La2Ir2Cu in Immm by PBEsol + SOC → EPC constant λ 0.62, percentage of the electron-phonon coupling constant λ from the three lowest branches 49 %, critical temperature for superconductivity 1.6 K, superconducting critical temperature T_c (anisotropic calculation) 1.7 K, superconducting transition temperature from the McMillan formula 1.7 K, Allen–Dynes T_c 1.8 K